Ba2YVO6 [Fm-3m] | DFT (r2SCAN) | mean electron mass 1.10 electron masses
LiTlO2 [I4_1/amd] | DFT (r2SCAN) | mean electron mass 0.34 electron masses
SmSbO4 [P21/c] | DFT (r2SCAN) | mean electron mass 0.55 electron masses
PaZrN3 [C2/m] | DFT (r2SCAN) | mean electron mass 0.96 electron masses
ordered Rb0.5Na0.5Br [R-3m] | r²SCAN+rVV10 | mean electron mass 0.36 electron masses
CaB2O2(OH)4 [C2/c] | DFT (r2SCAN) | mean electron mass 0.57 electron masses
Sr2RhF7 [P2_1/c] | DFT (r2SCAN) | mean electron mass 8.80 electron masses
Gd2Cu2O2TeSe [P4mm] | DFT (r2SCAN) | mean electron mass 0.38 electron masses
BaAg2GeSe2S2 [C2] | r²SCAN+rVV10 | mean electron mass 0.41 electron masses
Ba4As2Te [I41/amd] | r²SCAN+rVV10 | mean electron mass 0.34 electron masses
TlDyP2Se6 [P2_1] | r²SCAN+rVV10 | mean electron mass 1.40 electron masses
C18H30F2O2P2 [P-1] | r²SCAN+rVV10 | mean electron mass 9.80 electron masses
Cs2RbCd2Br7 [I4/mmm] | r²SCAN+rVV10 | mean electron mass 0.40 electron masses
Sr3IrO6 [R-3] | DFT (r2SCAN) | mean electron mass 6.10 electron masses
LiInSn2Br6 [R3] | r²SCAN+rVV10 | mean electron mass 0.70 electron masses
C4H5NO2S2 [P212121] | r²SCAN+rVV10 | mean electron mass 8.10 electron masses
Li5NiF8 [Cmmm] | r²SCAN+U | mean electron mass 4.70 electron masses
K2AgCdBr5 [Cmc21] | r²SCAN+rVV10 | mean electron mass 0.38 electron masses
AgAlGeSe4 [I-4] | r²SCAN+rVV10 | mean electron mass 0.59 electron masses
CaPb(BO3)2 [R-3] | DFT (r2SCAN) | mean electron mass 1.00 electron masses
PbV6O11 [Cc] | r²SCAN+U | mean electron mass 13.00 electron masses
h-YbMnO3 | r²SCAN+U | mean electron mass 27.00 electron masses
Sn(SeO3)2 [P2_1/c] | DFT (r2SCAN) | mean electron mass 0.98 electron masses
CsHgSbCl6 [P312] | r²SCAN+rVV10 | mean electron mass 1.40 electron masses
In4SnSe7 [Pc] | r²SCAN+rVV10 | mean electron mass 0.31 electron masses
Li2CaUSe4 [P2/m] | DFT (r2SCAN) | mean electron mass 3.10 electron masses
CrF3·3H2O [R3m] | r²SCAN+U+rVV10 | mean electron mass 4.60 electron masses
Sr3NiPtO6 [R-3c] | r²SCAN+U | mean electron mass 8.50 electron masses
BaGeTeO6 [P-6c2] | DFT (r2SCAN) | mean electron mass 0.52 electron masses
Na3TbBi2S6 [C2/m] | DFT (r2SCAN) | mean electron mass 0.63 electron masses
La2NiTiO6 [R-3] | r²SCAN+U | mean electron mass 7.40 electron masses
Na2MnCl4 [Cmmm] | r²SCAN+U+rVV10 | mean electron mass 2.40 electron masses